Calculated properties

Task: estimate the r2SCAN result for the (211) surface of CaFe4P2 in P42/mnm.
Answer: γ_surf 1.42 J/m²

Q: What does r2SCAN give for a Zr4W3Re5(12-1) slab in Pm?
A: The γ_surf is 3.04 J/m².